formula & space group & case & functional & remark & result \\
\hline
Si2Zr & No. 63 & point defect Sn_Si, lowest-energy inequivalent site, rich limits bounded by the elemental phases or spontaneous vacancy formation, competing compounds not considered & RPBE on r2SCAN geometries & not checked against measurements & defect formation energy of dissolved Sn, Zr-rich chemical potentials, bulk Sn reference -0.13 eV; defect formation energy of dissolved Sn, Si-rich chemical potentials, bulk Sn reference 0.69 eV \\
an extra Fe atom in fluorosilicate glass (SiOF) with 7% F & - & charge 0, mean over cells' lowest sites & DD-PBE0 on r2SCAN geometries & not checked against measurements; the glass is a bond-switching model & insertion energy relative to an isolated Fe atom -0.36 eV \\
AlMo3 & No. 223 & point defect In_Al, element-rich limits at μ_i = μ_i(pure element) or where a vacancy formation energy reaches zero, other compounds neglected & PBEsol on r2SCAN geometries & not checked against measurements & defect formation energy of dissolved In, Mo-rich chemical potentials, bulk In reference 0.65 eV; defect formation energy of dissolved In, Al-rich chemical potentials, bulk In reference 1.60 eV \\
V2AlC & P63/mmc & In on Al's site & PBEsol on r2SCAN geometries & not checked against measurements & heat of solution of indium (references: bulk In and bulk Al) 0.74 eV \\
Ge_i in amorphous AlN & - & q = +2 e, Fermi level in mid-gap, arithmetic mean over the global-minimum sites of the cells & r2SCAN+rVV10 on r2SCAN geometries & not checked against measurements; a learned potential made the glass & dissolution energy relative to bulk Ge 2.23 eV; insertion energy relative to an isolated Ge atom -1.82 eV \\
one additional Ag atom in an H-free amorphous SiOC network with 9% C & - & q = 0, ensemble mean over amorphous models, lowest-energy site in each & r2SCAN meta-GGA & not checked against measurements; the glass is a bond-switching model & dissolution energy relative to bulk Ag 2.55 eV; insertion energy relative to an isolated Ag atom -0.33 eV \\
AlCo & No. 221 & point defect Br_i, ground-state configuration, Br adjacent to 4 Co and 2 Al, Br2 gas as the Br reservoir & PBEsol on rescaled r2SCAN geometries & not checked against measurements; run without spin, though r2SCAN would give the crystal moments; the small cell strains the interstitial, raising its energy & energy of solution ΔE_sol (ZPE not included) 9.23 eV; dissolution energy with r2SCAN zero-point correction 9.27 eV \\
VN & P-6m2 & Ge on V's site, rich limits set by the pure elements or spontaneous vacancies, ignoring other compounds & r2SCAN meta-GGA & not checked against measurements & defect formation energy of dissolved Ge, V-rich chemical potentials, bulk Ge reference 5.88 eV; defect formation energy of dissolved Ge, N-rich chemical potentials, bulk Ge reference 3.17 eV \\
an extra W atom in amorphous Zr2Al2O7 & - & charge +1, Fermi level at mid-gap, mean over cells' lowest sites & r2SCAN meta-GGA & not checked against measurements; a learned potential made the glass & dissolution energy relative to bulk W 3.41 eV; insertion energy relative to an isolated W atom -4.52 eV \\
Ir_i in amorphous Ga2O3 & - & q = +1 e, Fermi level in mid-gap, arithmetic mean over the global-minimum sites of the cells & DD-PBE0 on r2SCAN geometries & not checked against measurements; a learned potential made the glass & insertion energy relative to an isolated Ir atom -5.15 eV \\
RuSi & No. 221 & point defect Cu_i & PBEsol on r2SCAN geometries & not checked against measurements & dissolution energy of Cu, referenced to bulk Cu 6.28 eV \\
TiSi2 & Cmcm & Br trapped at a vacancy of Si, the lowest of the inequivalent Si sites, Br next to 4 Ti and 8 Si, including the vacancy's formation, Br taken from HBr with release of H2, removed Si referred to the pure element & PBEsol on rescaled r2SCAN geometries & not checked against measurements & energy of solution ΔE_sol (ZPE not included) 3.43 eV; dissolution energy with r2SCAN zero-point correction 3.43 eV \\
an extra Zn atom in amorphous W2C & - & relaxed from the largest voids, mean over sites & r2SCAN meta-GGA & not checked against measurements; a learned potential made the glass; the glass settled further at some sites & dissolution energy relative to bulk Zn 1.16 eV \\
N5Ta4 & No. 87 & substitutional vanadium on the Ta site, element-rich limits at μ_i = μ_i(pure element) or where a vacancy formation energy reaches zero, other compounds neglected & PBEsol on r2SCAN geometries & not checked against measurements & defect formation energy of dissolved V, Ta-rich chemical potentials, bulk V reference 0.41 eV; defect formation energy of dissolved V, N-rich chemical potentials, bulk V reference -2.42 eV \\
AlNi & No. 221 & point defect Re_Ni & r2SCAN meta-GGA & not checked against measurements & heat of solution of rhenium (references: bulk Re and bulk Ni) 1.32 eV \\
an extra Ge atom in amorphous SiOCN with 11% H & - & charge +1, Fermi level at mid-gap, mean over cells' lowest sites & PBEsol on r2SCAN geometries & not checked against measurements; the glass is a bond-switching model & dissolution energy relative to bulk Ge 2.67 eV; insertion energy relative to an isolated Ge atom -1.48 eV \\
CMo & No. 187 & point defect Be_i & optB86b-vdW on r2SCAN geometries & not checked against measurements & dissolution energy of Be, referenced to bulk Be 0.42 eV \\
CoSi2 & No. 225 & point defect Sb_i & r2SCAN meta-GGA & not checked against measurements; a lower, disordered structure isn't counted; it pushes an atom of Co off its site & dissolution energy of Sb, referenced to bulk Sb 3.81 eV \\
non-crystalline MgAl2O4 & - & one Ne atom, at the minimum-energy site of one simulation cell, centre 2.65 Å from the closest atom of the guest-free glass, closest contact Ne···O = 2.70 Å & PBE0-D3(BJ) on r2SCAN+rVV10 geometries & not checked against measurements; a learned potential made the glass & incorporation energy E_inc (free-gas reference, negative means bound) 0.11 eV \\
RhAl & Pm-3m & V on Rh's site, rich limits set by the pure elements or spontaneous vacancies, ignoring other compounds & r2SCAN meta-GGA & not checked against measurements & defect formation energy of dissolved V, Rh-rich chemical potentials, bulk V reference 1.62 eV; defect formation energy of dissolved V, Al-rich chemical potentials, bulk V reference -0.16 eV \\
B_i in amorphous Ti47N33O20 & - & atom relaxed after insertion at the largest voids, unweighted mean over sites & RPBE on r2SCAN geometries & not checked against measurements; a learned potential made the glass & dissolution energy relative to bulk B 0.86 eV \\
Co_i in amorphous Sc2O3 & - & q = +1 e, Fermi level in mid-gap, arithmetic mean over the global-minimum sites of the cells & PBEsol on r2SCAN geometries & not checked against measurements; a learned potential made the glass & dissolution energy relative to bulk Co 1.53 eV; insertion energy relative to an isolated Co atom -4.29 eV \\
Al2Pt & No. 225 & point defect Sb_Al, element-rich limits at μ_i = μ_i(pure element) or where a vacancy formation energy reaches zero, other compounds neglected & RPBE on r2SCAN geometries & not checked against measurements & defect formation energy of dissolved Sb, Pt-rich chemical potentials, bulk Sb reference -0.32 eV; defect formation energy of dissolved Sb, Al-rich chemical potentials, bulk Sb reference 1.00 eV \\
NiSi & Pnma & interstitial P, most stable site, P taken from P2 gas & r2SCAN+rVV10 on rescaled r2SCAN geometries & not checked against measurements; the lowest interstitial has a host atom off its site, which may take a high barrier to reach; in the undisturbed crystal it would dissolve less, bind to vacancies much more strongly and perhaps move faster & energy of solution ΔE_sol (ZPE not included) 1.64 eV; dissolution energy with r2SCAN zero-point correction 1.68 eV \\
NTa & No. 187 & point defect Mg_i & RPBE on r2SCAN geometries & not checked against measurements & dissolution energy of Mg, referenced to bulk Mg 9.95 eV \\
an extra Ru atom in amorphous GeO2 & - & charge +3, Fermi level at mid-gap, mean over cells' lowest sites & PBEsol on r2SCAN geometries & not checked against measurements; a learned potential made the glass & dissolution energy relative to bulk Ru 4.26 eV; insertion energy relative to an isolated Ru atom -3.51 eV \\
IrO2 & P42/mnm & Ga on Ir's site, rich limits set by the pure elements or spontaneous vacancies, ignoring other compounds & r2SCAN meta-GGA & not checked against measurements & defect formation energy of dissolved Ga, Ir-rich chemical potentials, bulk Ga reference -2.66 eV; defect formation energy of dissolved Ga, O-rich chemical potentials, bulk Ga reference -5.52 eV \\
an extra Ir atom in amorphous Hf2Si2O5N2 & - & charge +3, Fermi level at mid-gap, mean over cells' lowest sites & r2SCAN+rVV10 on r2SCAN geometries & not checked against measurements; a learned potential made the glass & dissolution energy relative to bulk Ir 4.80 eV; insertion energy relative to an isolated Ir atom -2.78 eV \\
single Ni impurity in carbon-doped silicon oxide (SiCOH) with 25% CH2 bridging & - & q = +1 e, Fermi level in mid-gap, arithmetic mean over the global-minimum sites of the cells & PBEsol on r2SCAN geometries & not checked against measurements; the glass is a bond-switching model & dissolution energy relative to bulk Ni 3.44 eV; insertion energy relative to an isolated Ni atom -2.01 eV \\
an extra Ni atom in amorphous Y2O3 & - & charge +2, Fermi level at mid-gap, mean over cells' lowest sites & r2SCAN+rVV10 on r2SCAN geometries & not checked against measurements; a learned potential made the glass; the glass settled further in some cells & dissolution energy relative to bulk Ni 1.17 eV; insertion energy relative to an isolated Ni atom -3.68 eV \\
TiSi & Pnma & Ru on Ti's site, rich limits set by the pure elements or spontaneous vacancies, ignoring other compounds & PBEsol on r2SCAN geometries & not checked against measurements & defect formation energy of dissolved Ru, Ti-rich chemical potentials, bulk Ru reference 1.53 eV; defect formation energy of dissolved Ru, Si-rich chemical potentials, bulk Ru reference -0.18 eV \\
CZr & No. 225 & V_C–O complex, O coordination: 6 Zr, incl. E_f(V_C) vs. elemental C, O source: H2O, H2 released & r2SCAN+rVV10 on rescaled r2SCAN geometries & not checked against measurements & energy of solution ΔE_sol (ZPE not included) -2.33 eV; dissolution energy with r2SCAN zero-point correction -2.57 eV \\